HSE06 on r2SCAN geometries predicts that an H atom (neighbours Zn at 1.77 Å (which has 3 O), In at 1.88 Å (4 O); nearest O at 2.80 and 2.83 Å) at an O vacancy holding one H (charge 0; as H on metal; the missing O was bonded to 1 In, 1 Ga and 1 Zn; nearest metals In at 1.7 Å, Zn at 2.2 Å, Zn at 3.2 Å, In at 3.4 Å and Ga at 3.4 Å) in a-InGaZnO₄ at a low density of 4.75 g/cm³ (remark: not checked against measurements; a learned potential made the glass; this form is never the stable one in HSE06) has a Fermi contact term of the ¹H hyperfine interaction of 20.6 MHz, a weakest principal hyperfine coupling to the hydrogen-1 nucleus of 18.8 MHz, a middle eigenvalue of the ¹H hyperfine matrix (ordered by magnitude) of 19.3 MHz and a ¹H hyperfine coupling tensor principal component (largest in magnitude) of 23.6 MHz.
HSE06 on r2SCAN geometries gives an H atom (neighbours In at 1.89 Å (which has 4 O), In at 1.91 Å (5 O); nearest O at 2.33 and 2.35 Å) at an O vacancy holding one H (charge 0; as H on metal; the missing O was bonded to 3 In and 1 Ga; nearest metals Zn at 1.7 Å, Ga at 1.8 Å, In at 2.5 Å, Zn at 2.9 Å and Zn at 3.5 Å) in amorphous phase of In-Ga-Zn-O with 3:1:2 cation stoichiometry (remark: not checked against measurements; a learned potential made the glass; this form is never the stable one in HSE06) a Fermi contact term of the ¹H hyperfine interaction of 17.2 MHz, a weakest principal hyperfine coupling to the hydrogen-1 nucleus of 16.4 MHz, a middle eigenvalue of the ¹H hyperfine matrix (ordered by magnitude) of 16.6 MHz and a ¹H hyperfine coupling tensor principal component (largest in magnitude) of 18.5 MHz.
r2SCAN predicts that an H atom (neighbours Zn at 1.68 Å (which has 3 O), Ga at 1.77 Å (3 O); nearest O at 2.54 and 2.74 Å) at an O vacancy holding one H (charge 0; as H on metal; the missing O was bonded to 1 Ga and 3 Zn; nearest metals Ga at 1.6 Å, Zn at 2.0 Å, Zn at 2.1 Å, Zn at 2.8 Å and Ga at 3.2 Å) in amorphous Ga-Zn oxide (Ga:Zn = 1:5) (remark: not checked against measurements; a learned potential made the glass; this form is never the stable one in HSE06) has a Fermi contact term of the ¹H hyperfine interaction of 219 MHz, a weakest principal hyperfine coupling to the hydrogen-1 nucleus of 214 MHz, a middle eigenvalue of the ¹H hyperfine matrix (ordered by magnitude) of 215 MHz and a ¹H hyperfine coupling tensor principal component (largest in magnitude) of 229 MHz.
LAK on r2SCAN geometries predicts that an H atom (neighbours Zn at 1.59 Å (which has 3 O), Zn at 1.73 Å (4 O), Ga at 2.13 Å (3 O); nearest O at 2.43 and 2.59 Å) at an O vacancy holding one H (charge 0; as H on metal; the missing O was bonded to 1 Ga and 2 Zn; nearest metals Ga at 1.7 Å, Zn at 1.8 Å, Zn at 2.2 Å, Zn at 2.6 Å and Ga at 3.2 Å) in amorphous phase of In-Ga-Zn-O with 1:3:6 cation stoichiometry (remark: not checked against measurements; a learned potential made the glass; this form is never the stable one in HSE06) has a Fermi contact term of the ¹H hyperfine interaction of 203 MHz, a weakest principal hyperfine coupling to the hydrogen-1 nucleus of 199 MHz, a middle eigenvalue of the ¹H hyperfine matrix (ordered by magnitude) of 201 MHz and a ¹H hyperfine coupling tensor principal component (largest in magnitude) of 210 MHz.
r2SCAN predicts that an H atom (no metal; nearest O at 2.10 and 2.52 Å) with the most spin in its sphere at interstitial H (charge 0; as unbonded H; nearest metals Zn at 2.3 Å, Ga at 2.5 Å, Zn at 2.7 Å, Ga at 2.7 Å and In at 2.7 Å) in amorphous phase of In-Ga-Zn-O with 1:2:1 cation stoichiometry (remark: a learned potential made the glass; this form is never the stable one in HSE06) has a Fermi contact term of the ¹H hyperfine interaction of 1257 MHz, a weakest principal hyperfine coupling to the hydrogen-1 nucleus of 1251 MHz, a middle eigenvalue of the ¹H hyperfine matrix (ordered by magnitude) of 1258 MHz and a ¹H hyperfine coupling tensor principal component (largest in magnitude) of 1261 MHz.
r2SCAN predicts that an H atom (neighbours Ga at 1.61 Å (which has 3 O), Zn at 1.85 Å (4 O); nearest O at 2.41 and 2.73 Å) at an O vacancy holding one H (charge 0; as H on metal; the missing O was bonded to 2 Ga and 1 Zn; nearest metals Ga at 1.6 Å, Ga at 1.8 Å, Zn at 2.2 Å, Ga at 2.9 Å and Ga at 3.1 Å) in amorphous Ga-Zn oxide (Ga:Zn = 5:1) (remark: not checked against measurements; a learned potential made the glass; it may ionize in a larger cell; this form is never the stable one in HSE06) has a Fermi contact term of the ¹H hyperfine interaction of 211 MHz, a weakest principal hyperfine coupling to the hydrogen-1 nucleus of 206 MHz, a middle eigenvalue of the ¹H hyperfine matrix (ordered by magnitude) of 209 MHz and a ¹H hyperfine coupling tensor principal component (largest in magnitude) of 218 MHz.
HSE06 on r2SCAN geometries gives an H atom (neighbours Ga at 1.74 Å (which has 4 O), In at 1.89 Å (4 O); nearest O at 2.45 and 2.48 Å; H at 2.11 Å) at an O vacancy holding two H (charge +1; as two H on metals; the missing O was bonded to 1 In, 1 Ga and 2 Zn; nearest metals In at 1.8 Å, Zn at 2.2 Å, Zn at 2.2 Å, Ga at 2.3 Å and Zn at 3.5 Å) in amorphous In-Ga-Zn oxide (In:Ga:Zn = 2:1:1) (remark: a learned potential made the glass; the structure isn't a minimum in HSE06; this form is never the stable one in HSE06) a Fermi contact term of the ¹H hyperfine interaction of 443 MHz, a weakest principal hyperfine coupling to the hydrogen-1 nucleus of 439 MHz, a middle eigenvalue of the ¹H hyperfine matrix (ordered by magnitude) of 442 MHz and a ¹H hyperfine coupling tensor principal component (largest in magnitude) of 446 MHz.
LAK on r2SCAN geometries predicts that an H atom (neighbours Zn at 1.85 Å (which has 4 O); nearest O at 2.18 and 2.38 Å) with the most spin in its sphere at interstitial H (charge 0; as H on metal; nearest metals Zn at 1.9 Å, Zn at 2.8 Å, Zn at 3.0 Å, In at 3.0 Å and In at 3.1 Å) in a-In-Zn-O (cation ratio In:Zn = 5:1) (remark: a learned potential made the glass; this form is never the stable one in HSE06) has a Fermi contact term of the ¹H hyperfine interaction of 1115 MHz, a weakest principal hyperfine coupling to the hydrogen-1 nucleus of 1111 MHz, a middle eigenvalue of the ¹H hyperfine matrix (ordered by magnitude) of 1116 MHz and a ¹H hyperfine coupling tensor principal component (largest in magnitude) of 1117 MHz.
HSE06 on r2SCAN geometries predicts that an H atom (neighbours Ga at 1.83 Å (which has 4 O), In at 2.03 Å (4 O), In at 2.43 Å (5 O); nearest O at 2.47 and 2.56 Å) at an O vacancy holding one H (charge 0; as H on metal; the missing O was bonded to 2 In and 1 Ga; nearest metals Ga at 1.9 Å, In at 2.2 Å, In at 2.3 Å, In at 3.4 Å and In at 3.5 Å) in a-In-Ga-O (cation ratio In:Ga = 2:1) (remark: not checked against measurements; a learned potential made the glass; this form is never the stable one in HSE06) has a Fermi contact term of the ¹H hyperfine interaction of 19.3 MHz, a weakest principal hyperfine coupling to the hydrogen-1 nucleus of 16.5 MHz, a middle eigenvalue of the ¹H hyperfine matrix (ordered by magnitude) of 17.1 MHz and a ¹H hyperfine coupling tensor principal component (largest in magnitude) of 24.4 MHz.
LAK on r2SCAN geometries gives an H atom (neighbours Ga at 1.68 Å (which has 4 O), Ga at 1.68 Å (4 O); nearest O at 2.39 and 2.55 Å) at an O vacancy holding one H (charge 0; as H on metal; the missing O was bonded to 3 Ga; nearest metals Ga at 1.5 Å, Ga at 2.0 Å, Ga at 2.7 Å, Zn at 2.8 Å and Zn at 3.4 Å) in amorphous Ga-Zn oxide (Ga:Zn = 2:1) (remark: not checked against measurements; a learned potential made the glass; this form is never the stable one in HSE06) a Fermi contact term of the ¹H hyperfine interaction of 6.7 MHz, a weakest principal hyperfine coupling to the hydrogen-1 nucleus of 5.2 MHz, a middle eigenvalue of the ¹H hyperfine matrix (ordered by magnitude) of 5.9 MHz and a ¹H hyperfine coupling tensor principal component (largest in magnitude) of 9.2 MHz.
r2SCAN predicts that an H atom (neighbours Zn at 1.68 Å (which has 3 O), Ga at 1.73 Å (3 O); nearest O at 2.58 and 2.83 Å) at an O vacancy holding one H (charge 0; as H on metal; the missing O was bonded to 2 Ga and 1 Zn; nearest metals Ga at 1.6 Å, Ga at 1.9 Å, Zn at 2.2 Å, Ga at 3.2 Å and Ga at 3.3 Å) in amorphous phase of In-Ga-Zn-O with 1:3:2 cation stoichiometry (remark: not checked against measurements; a learned potential made the glass; this form is never the stable one in HSE06) has a Fermi contact term of the ¹H hyperfine interaction of 234 MHz, a weakest principal hyperfine coupling to the hydrogen-1 nucleus of 229 MHz, a middle eigenvalue of the ¹H hyperfine matrix (ordered by magnitude) of 231 MHz and a ¹H hyperfine coupling tensor principal component (largest in magnitude) of 244 MHz.
LAK on r2SCAN geometries gives an H atom (neighbours Zn at 1.80 Å (which has 3 O), Zn at 1.81 Å (4 O); nearest O at 2.33 and 2.49 Å) at an O vacancy holding two H (charge +1; as two H on metals; the missing O was bonded to 1 In and 3 Zn; nearest metals In at 1.9 Å, Zn at 2.1 Å, Zn at 2.2 Å, Zn at 2.4 Å and In at 3.3 Å) in amorphous In-Zn oxide (In:Zn = 1:3) (remark: a learned potential made the glass; the structure isn't a minimum in HSE06; this form is never the stable one in HSE06) a Fermi contact term of the ¹H hyperfine interaction of 649 MHz, a weakest principal hyperfine coupling to the hydrogen-1 nucleus of 646 MHz, a middle eigenvalue of the ¹H hyperfine matrix (ordered by magnitude) of 649 MHz and a ¹H hyperfine coupling tensor principal component (largest in magnitude) of 651 MHz.
LAK on r2SCAN geometries gives an H atom (nearest O at 0.995 and 2.49 Å; its O has Zn at 1.89 Å (which has 4 O), Ga at 2.03 Å (5 O), Ga at 2.29 Å (5 O)) at interstitial H (charge 0; as a hydroxyl; nearest metals Ga at 2.1 Å, Ga at 2.4 Å, Zn at 2.4 Å, Ga at 2.6 Å and Ga at 3.3 Å) in amorphous phase of In-Ga-Zn-O with 1:4:1 cation stoichiometry (remark: not checked against measurements; a learned potential made the glass; it may ionize in a larger cell; this form is never the stable one in HSE06) a Fermi contact term of the ¹H hyperfine interaction of -15.2 MHz, a weakest principal hyperfine coupling to the hydrogen-1 nucleus of 39.6 MHz, a middle eigenvalue of the ¹H hyperfine matrix (ordered by magnitude) of -42.4 MHz and a ¹H hyperfine coupling tensor principal component (largest in magnitude) of -42.7 MHz.
LAK on r2SCAN geometries gives an H atom (neighbours Ga at 1.61 Å (which has 3 O), Ga at 2.00 Å (5 O); nearest O at 2.53 and 2.54 Å) at an O vacancy holding one H (charge 0; as H on metal; the missing O was bonded to 3 Ga; nearest metals Ga at 1.8 Å, In at 2.0 Å, Ga at 2.7 Å, Ga at 3.3 Å and Ga at 3.4 Å) in a-In-Ga-O (cation ratio In:Ga = 1:1) (remark: not checked against measurements; a learned potential made the glass; this form is never the stable one in HSE06) a Fermi contact term of the ¹H hyperfine interaction of 38.5 MHz, a weakest principal hyperfine coupling to the hydrogen-1 nucleus of 35.7 MHz, a middle eigenvalue of the ¹H hyperfine matrix (ordered by magnitude) of 36.5 MHz and a ¹H hyperfine coupling tensor principal component (largest in magnitude) of 43.4 MHz.
HSE06 on r2SCAN geometries gives an H atom (neighbours Ga at 1.79 Å (which has 4 O); nearest O at 1.94 and 2.21 Å) at interstitial H (charge 0; as H on metal; nearest metals Ga at 1.8 Å, Ga at 2.5 Å, Ga at 2.5 Å, Ga at 2.8 Å and Ga at 3.0 Å) in Ga₂O₃ (amorphous) (remark: a learned potential made the glass; this form is never the stable one in HSE06) a Fermi contact term of the ¹H hyperfine interaction of 932 MHz, a weakest principal hyperfine coupling to the hydrogen-1 nucleus of 923 MHz, a middle eigenvalue of the ¹H hyperfine matrix (ordered by magnitude) of 932 MHz and a ¹H hyperfine coupling tensor principal component (largest in magnitude) of 942 MHz.
r2SCAN gives an H atom (neighbours Ga at 1.70 Å (which has 3 O), Ga at 1.75 Å (2 O); nearest O at 2.72 and 2.80 Å) at an O vacancy holding one H (charge 0; as H on metal; the missing O was bonded to 2 Ga and 1 Zn; nearest metals Ga at 1.6 Å, Ga at 1.9 Å, Zn at 2.5 Å, Zn at 3.0 Å and Zn at 3.3 Å) in a-Ga-Zn-O (cation ratio Ga:Zn = 1:1) (remark: not checked against measurements; a learned potential made the glass; this form is never the stable one in HSE06) a Fermi contact term of the ¹H hyperfine interaction of 121 MHz, a weakest principal hyperfine coupling to the hydrogen-1 nucleus of 114 MHz, a middle eigenvalue of the ¹H hyperfine matrix (ordered by magnitude) of 115 MHz and a ¹H hyperfine coupling tensor principal component (largest in magnitude) of 133 MHz.
HSE06 on r2SCAN geometries gives an H atom (neighbours Zn at 1.74 Å (which has 3 O), Ga at 1.76 Å (4 O); nearest O at 2.54 and 2.63 Å) at an O vacancy holding one H (charge 0; as H on metal; the missing O was bonded to 1 In, 1 Ga and 1 Zn; nearest metals Ga at 1.9 Å, In at 2.0 Å, Zn at 2.3 Å, In at 2.8 Å and Ga at 3.0 Å) in amorphous In-Ga-Zn oxide (In:Ga:Zn = 3:2:1) (remark: not checked against measurements; a learned potential made the glass; it may ionize in a larger cell; this form is never the stable one in HSE06) a Fermi contact term of the ¹H hyperfine interaction of 41.2 MHz, a weakest principal hyperfine coupling to the hydrogen-1 nucleus of 35.5 MHz, a middle eigenvalue of the ¹H hyperfine matrix (ordered by magnitude) of 36.5 MHz and a ¹H hyperfine coupling tensor principal component (largest in magnitude) of 51.6 MHz.
r2SCAN predicts that an H that isn't a hydroxyl's at an O vacancy holding one H (charge 0; with one electron trapped on metals) in a-In-Zn-O (cation ratio In:Zn = 1:2) (remark: not checked against measurements; a learned potential made the glass; such forms are almost never the stable ones; most sites may ionize in a larger cell) has a mean ¹H Fermi contact hyperfine coupling across 5 sites of 15 MHz, a ¹H isotropic hyperfine coupling a_iso (lowest of 5 sites) of 9 MHz, a max. a_iso(¹H) over 5 sites of 31 MHz and a 1σ scatter of the ¹H Fermi contact coupling over 5 sites of 9.00 MHz.
HSE06 on r2SCAN geometries gives an H atom (neighbours Zn at 1.71 Å (which has 3 O), Zn at 1.78 Å (4 O), Zn at 2.05 Å (4 O); nearest O at 2.52 and 2.60 Å) at interstitial H (charge 0; as H on metal; nearest metals Zn at 1.7 Å, Zn at 1.8 Å, Zn at 2.1 Å, Zn at 3.5 Å and Ga at 3.5 Å) in amorphous phase of In-Ga-Zn-O with 2:1:3 cation stoichiometry (remark: a learned potential made the glass; the structure isn't a minimum in HSE06; this form is never the stable one in HSE06) a Fermi contact term of the ¹H hyperfine interaction of 565 MHz, a weakest principal hyperfine coupling to the hydrogen-1 nucleus of 564 MHz, a middle eigenvalue of the ¹H hyperfine matrix (ordered by magnitude) of 565 MHz and a ¹H hyperfine coupling tensor principal component (largest in magnitude) of 566 MHz.
HSE06 on r2SCAN geometries gives an H that isn't a hydroxyl's at interstitial H (charge 0; with a neutral H atom or a hole on O) in amorphous phase of In-Ga-Zn-O with 1:1:4 cation stoichiometry (remark: a learned potential made the glass; such forms are almost never the stable ones; most sites ionize in HSE06) a mean ¹H Fermi contact hyperfine coupling across 8 sites of 792 MHz, a ¹H isotropic hyperfine coupling a_iso (lowest of 8 sites) of 597 MHz, a max. a_iso(¹H) over 8 sites of 1050 MHz and a 1σ scatter of the ¹H Fermi contact coupling over 8 sites of 160 MHz.
r2SCAN predicts that an H atom (neighbours Zn at 1.85 Å (which has 4 O), Zn at 1.86 Å (4 O); nearest O at 2.37 and 2.47 Å) with the most spin in its sphere at interstitial H (charge 0; as H on metal; nearest metals Zn at 1.9 Å, Zn at 1.9 Å, Zn at 2.8 Å, Ga at 2.9 Å and Ga at 3.4 Å) in a-Ga-Zn-O (cation ratio Ga:Zn = 1:2) (remark: a learned potential made the glass; the structure isn't a minimum in HSE06; this form is never the stable one in HSE06) has a Fermi contact term of the ¹H hyperfine interaction of 910 MHz, a weakest principal hyperfine coupling to the hydrogen-1 nucleus of 908 MHz, a middle eigenvalue of the ¹H hyperfine matrix (ordered by magnitude) of 909 MHz and a ¹H hyperfine coupling tensor principal component (largest in magnitude) of 913 MHz.
r2SCAN predicts that an H atom (neighbours Ga at 2.07 Å (which has 5 O), Ga at 2.07 Å (4 O); nearest O at 2.23 and 2.26 Å) with the most spin in its sphere at interstitial H (charge 0; as H on metal; nearest metals Ga at 2.1 Å, Ga at 2.1 Å, Ga at 2.6 Å, Ga at 3.0 Å and Ga at 3.1 Å) in a-In-Ga-O (cation ratio In:Ga = 1:5) (remark: a learned potential made the glass; this form is never the stable one in HSE06) has a Fermi contact term of the ¹H hyperfine interaction of 1201 MHz, a weakest principal hyperfine coupling to the hydrogen-1 nucleus of 1195 MHz, a middle eigenvalue of the ¹H hyperfine matrix (ordered by magnitude) of 1202 MHz and a ¹H hyperfine coupling tensor principal component (largest in magnitude) of 1206 MHz.
HSE06 on r2SCAN geometries gives an H atom (neighbours In at 1.91 Å (which has 3 O), Zn at 1.99 Å (4 O), Zn at 2.07 Å (4 O); nearest O at 2.47 and 2.48 Å) at an O vacancy holding one H (charge 0; as H on metal; the missing O was bonded to 3 In; nearest metals In at 2.0 Å, In at 2.0 Å, In at 2.7 Å, In at 3.4 Å and In at 3.5 Å) in a-In-Zn-O (cation ratio In:Zn = 2:1) (remark: not checked against measurements; a learned potential made the glass; it may ionize in a larger cell; this form is never the stable one in HSE06) a Fermi contact term of the ¹H hyperfine interaction of 44.3 MHz, a weakest principal hyperfine coupling to the hydrogen-1 nucleus of 42.9 MHz, a middle eigenvalue of the ¹H hyperfine matrix (ordered by magnitude) of 43.3 MHz and a ¹H hyperfine coupling tensor principal component (largest in magnitude) of 46.6 MHz.
LAK on r2SCAN geometries predicts that an H that isn't a hydroxyl's at an O vacancy holding one H (charge 0; with one electron trapped on metals) in amorphous phase of In-Ga-Zn-O with 5:1:6 cation stoichiometry (remark: not checked against measurements; a learned potential made the glass; such forms are almost never the stable ones; most sites may ionize in a larger cell; some sites aren't minima in HSE06) has a mean ¹H Fermi contact hyperfine coupling across 6 sites of 77 MHz, a ¹H isotropic hyperfine coupling a_iso (lowest of 6 sites) of 8 MHz, a max. a_iso(¹H) over 6 sites of 297 MHz and a 1σ scatter of the ¹H Fermi contact coupling over 6 sites of 110 MHz.
LAK on r2SCAN geometries gives an H atom (neighbours Zn at 1.72 Å (which has 4 O), In at 1.89 Å (4 O); nearest O at 2.49 and 2.52 Å) at interstitial H (charge 0; as H on metal; nearest metals Zn at 1.7 Å, In at 1.9 Å, In at 3.4 Å, In at 3.5 Å and Zn at 3.6 Å) in amorphous phase of In-Ga-Zn-O with 3:1:1 cation stoichiometry (remark: a learned potential made the glass; the structure isn't a minimum in HSE06; this form is never the stable one in HSE06) a Fermi contact term of the ¹H hyperfine interaction of 360 MHz, a weakest principal hyperfine coupling to the hydrogen-1 nucleus of 357 MHz, a middle eigenvalue of the ¹H hyperfine matrix (ordered by magnitude) of 359 MHz and a ¹H hyperfine coupling tensor principal component (largest in magnitude) of 364 MHz.
r2SCAN gives an H atom (neighbours Zn at 1.83 Å (which has 5 O), In at 2.44 Å (5 O); nearest O at 2.24 and 2.49 Å) with the most spin in its sphere at interstitial H (charge 0; as H on metal; nearest metals Zn at 1.8 Å, In at 2.4 Å, Ga at 2.7 Å, In at 3.0 Å and Ga at 3.1 Å) in amorphous phase of In-Ga-Zn-O with 10:1:1 cation stoichiometry (remark: a learned potential made the glass; this form is never the stable one in HSE06) a Fermi contact term of the ¹H hyperfine interaction of 1033 MHz, a weakest principal hyperfine coupling to the hydrogen-1 nucleus of 1029 MHz, a middle eigenvalue of the ¹H hyperfine matrix (ordered by magnitude) of 1034 MHz and a ¹H hyperfine coupling tensor principal component (largest in magnitude) of 1037 MHz.
r2SCAN gives an H atom (neighbours Zn at 1.75 Å (which has 3 O), In at 1.96 Å (3 O); nearest O at 2.61 and 2.67 Å) at an O vacancy holding one H (charge 0; as H on metal; the missing O was bonded to 2 In and 1 Zn; nearest metals In at 1.8 Å, Zn at 2.0 Å, In at 2.2 Å, In at 3.5 Å and Ga at 3.5 Å) in amorphous phase of In-Ga-Zn-O with 4:2:3 cation stoichiometry (remark: not checked against measurements; a learned potential made the glass; it may ionize in a larger cell; this form is never the stable one in HSE06) a Fermi contact term of the ¹H hyperfine interaction of 383 MHz, a weakest principal hyperfine coupling to the hydrogen-1 nucleus of 380 MHz, a middle eigenvalue of the ¹H hyperfine matrix (ordered by magnitude) of 381 MHz and a ¹H hyperfine coupling tensor principal component (largest in magnitude) of 388 MHz.